Calculated properties

crystal  case  functional  remark  reaction energy E_rxn, non-interacting separate adsorbates [eV]
the reaction Ti(CH3)2* → Ti(CH3)* + CH3* on Si-terminated C54-TiSi2(111)  -  r2SCAN+rVV10//rev-vdW-DF2  this method puts whole depositions too far uphill  -0.41
reaction of adsorbed Ir(CH2CHCH2) with adsorbed H to give adsorbed Ir and adsorbed CH3CHCH2 on the (211) surface of iridium  -  optB88-vdW//rev-vdW-DF2  this method puts whole depositions too far uphill  0.52
dissociation step *CH2C(C)C(CH2)O → *CH2CO + *CH2CC on the (10-11) facet of Ru  -  optB88-vdW//rev-vdW-DF2  not checked against measurements  -0.24
surface reaction N2H4(ads) → 2 NH2(ads) on Mo(110) with (CH3)3CN preadsorbed at a coverage of 1.7 nm⁻²  supercell area of 1.75 nm²  rev-vdW-DF2  not checked against measurements  -2.76